Simulation summary

crystal & symmetry & case & method & remark & result \\
\hline
monoclinic Zn2Cd3Se4Te & #8 & at 4 GPa & PET-MAD-S 1.6 (machine-learned potential) & - & cell volume per atom 26 Å³ per atom \\
tetragonal Cu3Ti & #123 & - & LDA+SOC & - & computed energy gap 0.0 eV \\
LiTiRuAs & F-43m & - & optPBE-vdW & - & orientationally averaged effective hole mass (harmonic average) 0.789 m_e; modulus of rigidity (Hill average) 60.07 GPa; VRH Young's modulus 158.3 GPa; elastic stiffness c11 189.4 GPa; elastic stiffness c12 122.6 GPa \\
tetragonal MoTi2Sb & #123 & - & DFT (PBEsol) & - & formation enthalpy -0.4 eV per atom \\
tetragonal LaSiAl3 & #107 & - & HSE06 hybrid DFT & - & mean density of states in a window of roughly ±0.2 eV centred on EF 0.301 states/eV per atom; modulus of rigidity (Hill average) 28.97 GPa; VRH Young's modulus 77.61 GPa; elastic stiffness c11 106.3 GPa; elastic stiffness c12 68.63 GPa; elastic stiffness c13 59.83 GPa \\
trigonal Sn2Ni2ScLa & #164 & at 2 GPa & r²SCAN+SOC & - & cell volume per atom 20 Å³ per atom \\
cubic PtGeSi & #216 & - & MACE-MPA-0 (machine-learned potential) & - & formation enthalpy 0.0 eV per atom \\
monoclinic La4S2TeSeH4 & #12 & +1.6% biaxial strain in the (001) plane & r2SCAN meta-GGA & - & cell volume per atom 20 Å³ per atom \\
tetragonal ScCsFr2F6 & #87 & - & PET-MAD-S 1.6 (machine-learned potential) & - & highest phonon frequency at q = 0 for the cell used in the calculation 500.0 1/cm \\
B2 MnPd & Pm-3m & - & SCAN & not the ground state & total magnetic moment per atom 2.3 Bohr magnetons per atom \\
monoclinic Ga2Cs2As2O & #12 & +6.75% shear strain between [100] and [010] & PBEsol+D3 & - & E(ε) − E(0) 8.040 meV per atom; shear component of the stress tensor 1.481 GPa \\
hexagonal TiBe5 & #191 & - & WC & - & mean density of states in a window of roughly ±0.2 eV centred on EF 0.327 states/eV per atom \\